Computed values

Calculations on O3-NaO2Sc (R-3m, #166) with HSE06 yield a theoretical least direct gap of 6.54 eV. With PBEsol with the coupling to phonons, we obtain for LiPb3 (Pm-3m, #221) a Sommerfeld coefficient γ of 10.33 mJ/(mol K²). With r2SCAN, we obtain for C2In2Nb3Sc (P3m1, #156) a net magnetic moment of 0.00 μB per atom. With r²SCAN+rVV10, we obtain for BaCu2S2 (P-3m1, #164) a theoretical band gap of 1.07 eV. Measurements on BaCu2S2 (phase not stated) find a band gap of 2.3 eV.